crystal; space group; system; theory; remark; substitutional energy [eV]
In2Ga2PSb3; Amm2; Ge incorporated on the Ga sublattice (next to 4 Sb), sublattice concentration 1/8; optB88-vdW; doubtful: it includes the strain energy of another functional's geometry; 0.58
MgZnGaAl2; I4mm; In substituting for Al, 1 in 10; SevenNet-0 (machine-learned potential); -; 0.42